Calculated properties

- LuRh3B in Pm-3m, (110) surface: PBEsol surface energy per unit area 2.46 J/m2